PbSnZn$_{2}$Te$_{4}$ (lead tin zinc telluride) in C2/m by OFR2 => density of states within about 0.2 eV of the Fermi level 0.240 states/eV per atom
Co5Li in P4/mmm by PBEsol+SOC => density of states within about 0.2 eV of the Fermi level 1.039 states/eV per atom, largest spin moment on one atom 1.657 μB, largest orbital moment on one atom, in size 0.087 μB
Mo4C3 in I4/mmm by HSE06 => density of states within about 0.2 eV of the Fermi level 0.377 states/eV per atom
Cd$_{2}$InN (cadmium indium nitride) in R$\bar{3}$m by HSE03 => density of states within about 0.2 eV of the Fermi level 0.265 states/eV per atom, mean Fermi velocity 6.609 10⁵ m/s
Nb3IrNi2 in P4/mmm, on the lattice of Nb3IrPt2 by vdW-DF2 => density of states within about 0.2 eV of the Fermi level 1.154 states/eV per atom
Ta$_{4}$V$_{2}$C$_{3}$ (tantalum vanadium carbide) in P3m1 by HSE06 => density of states within about 0.2 eV of the Fermi level 0.268 states/eV per atom
BaMgPd$_{2}$Zn$_{2}$ intermetallic in P$\bar{3}$m1 by r2SCAN => density of states within about 0.2 eV of the Fermi level 0.410 states/eV per atom
CeAu2Cd in Fm-3m by r²SCAN+SOC => density of states within about 0.2 eV of the Fermi level 0.926 states/eV per atom, largest spin moment on one atom 0.891 μB, largest orbital moment on one atom, in size 0.155 μB